HfO2 (Pca21), Ti on Hf's site next to interstitial H, charge -3, spin 1, about C1 symmetry, nucleus: Hf with 7 O at 2.05 to 2.22 Å, 3.46 Å from the atom with the most spin; PBEsol on HSE06 geometries (remark: hardly checked against measurements for such a metal; the electron may be partly the host's own; the isotropic part lacks core polarization); ¹⁷⁷Hf isotropic hyperfine parameter a_iso: 7.00 MHz; axial part (A∥ − A_iso)/2 of the ¹⁷⁷Hf hyperfine tensor: -0.24 MHz